DFT results

paraelectric hexagonal ScMnO3
functional: PBE
DOS near EF (about ±0.2 eV): 0.140 states/eV per atom
spin polarisation near the Fermi level: -3.38 %
highest spin magnetic moment among all atomic sites: 3.762 μ_B
expt.: ScMnO3 (hexagonal YMnO3 type, P63cm): ordered moment 4 μB (for Mn, approximate, neutron diffraction)

cubic double perovskite Ba2CaOsO6, P = 3 GPa
functional: LDA
DOS near EF (about ±0.2 eV): 0.638 states/eV per atom
highest spin magnetic moment among all atomic sites: 0.000 μ_B